{"formula": "α-cristobalite SiO2(101) at a coverage of 4.9 NH2 nm⁻²", "case": "band of the free N-H stretch of weakly hydrogen-bonded NH2 bonded to Hf and Si (one mode per cell) at the reacting site after the step N-H* + Hf(NEtMe)4 → N-Hf(NEtMe)3* + HNEtMe, 1.6 nm² supercell", "xc": "r2SCAN+rVV10", "remark": "such values missed their lab check in r2SCAN+rVV10; one of several forms of this termination; the product may have lower forms; rough for a hydrogen-bonded group", "anharmonic vibrational frequency in the Morse approximation [cm⁻¹]": 3286}